DFT results

crystal	symmetry	case	theory	remark	result
(11-20) rhombohedral U2ScNi9 surface	#160	-	r²SCAN	-	surface formation energy 2.10 J m-2
(11-20) trigonal AlSiCN surface	#156	-	the study of adsorption in HSE06+D4 (starting from r²SCAN's structures)	-	E_ads(H) from HSE06+D4 -0.71 eV
La2AgIn8	P4/mmm	(112) surface	r²SCAN	-	vacuum work function 3.75 eV
tetragonal Co14Ni	#136	Br interstitial defect (Br_i)	r²SCAN	with one Co atom pushed out of its site	excess volume of the cell with one added Br atom over the pristine cell 28.1 Å^3
SrBi2O(BO3)2	P63/m	-	r²SCAN	-	volumetric mass density 6.79 g/cm^3; energy relative to competing phases -1 meV per atom; cohesive energy Ec 5.46 eV/atom
Ti2VO4	C2/m	-	r²SCAN+U	-	K0 148 GPa
orthorhombic LaCu4Zn2	#62	-	r²SCAN+rVV10	-	rigidity modulus 34 GPa; Young's modulus 92 GPa
orthorhombic Pd4Ag3	#71	-	RPBE	+1.39 eV on another face	RPBE-calculated oxygen adsorption energy ΔE_O* 1.68 eV
monoclinic CaZr4O9	#12	-	r²SCAN	-	K0 154 GPa
triclinic IrZn7Ge8As12P4	#1	-	r²SCAN	-	net spin moment 0.00 μB/atom
monoclinic Ag2ZnIn2S5	#8	-	r²SCAN+rVV10	-	formation energy per atom -0.62 eV/atom
La3B2N4	Immm	(001) surface, slab: large	RPBE	-	RPBE-calculated oxygen adsorption energy ΔE_O* -1.376 eV
(111) orthorhombic YCoSi2 surface	#63	no spin	r²SCAN	-	surface formation energy 1.62 J m-2
orthorhombic Be2PN3	#36	-	HSE06 with spin-orbit coupling where it matters, at 300 K	-	conduction-band DOS effective mass from HSE06 0.56 m₀
tetragonal Cs4HfSe4	#121	-	r²SCAN+rVV10	-	formation energy per atom -1.53 eV/atom
triclinic AuMo7Se16	#1	-	r²SCAN+rVV10	-	formation energy per atom -0.53 eV/atom